DFT results

Q: What does DFT-r2SCAN give for Rh_Al in gamma′-trinickel aluminide (Pm3̄m) (1 out of 8)?
A: The DOS within ~0.4 eV of E_F is 0.682 states/eV per atom, the spin polarisation near the Fermi level is -52.50 %, the total spin magnetic moment of the cell is 10.79 μ_B and the maximum local spin moment is 1.186 μ_B.

Task: estimate the DFT-r2SCAN result for Al_Si in Mn5Si3-type Y₅Si₃ (1 out of 12).
Answer: DOS within ~0.4 eV of E_F 0.581 states/eV per atom

Task: estimate the HISS result for LaZnGa₃ (I4mm).
Answer: DOS within ~0.4 eV of E_F 0.197 states/eV per atom

Task: estimate the DFT-PBEsol result for Mo_Ru in Ru₂IrCuAl₂ (P4/mmm) (1 out of 8).
Answer: DOS within ~0.4 eV of E_F 0.787 states/eV per atom

Task: estimate the OFR2 result for Si substituting for As (next to 6 Hf) in Hf3ZrBi2As2 (P3m1) (1 in 8).
Answer: DOS within ~0.4 eV of E_F 0.370 states/eV per atom

Q: What does MVS give for Pt3Al (P4/mbm)?
A: The DOS within ~0.4 eV of E_F is 0.502 states/eV per atom.

Q: What does DFT-r2SCAN give for Ag_Pd (site 2 of 3) in Ba₂Pd₄As₃Bi (C222) (1 out of 12)?
A: The DOS within ~0.4 eV of E_F is 0.493 states/eV per atom.

Q: What does DFT-HSE06 give for neutral V_O (next to 2 Ru and 1 W) in RuWO₅ (Pmma) (28-atom host supercell)?
A: The DOS within ~0.4 eV of E_F is 0.099 states/eV per atom.

Task: estimate the DFT-r2SCAN result for Bi_Sn in Zr₂Sn (P4/nmm) (1 out of 8).
Answer: DOS within ~0.4 eV of E_F 0.752 states/eV per atom

Task: estimate the DFT-r2SCAN result for La₅Cu₂Bi (I4/mcm).
Answer: DOS within ~0.4 eV of E_F 1.118 states/eV per atom

Q: What does DFT-r2SCAN give for Ti₄Ag₅Au (Amm2)?
A: The DOS within ~0.4 eV of E_F is 0.667 states/eV per atom, the spin polarisation near the Fermi level is 11.49 % and the maximum local spin moment is 0.815 μ_B.

Q: What does DFT-PBEsol give for Cd_Nb in Heusler NbCo₂Al (Fm3̄m) (1 out of 8)?
A: The DOS within ~0.4 eV of E_F is 0.572 states/eV per atom, the spin polarisation near the Fermi level is 15.79 %, the total spin magnetic moment of the cell is 12.82 μ_B and the maximum local spin moment is 0.890 μ_B.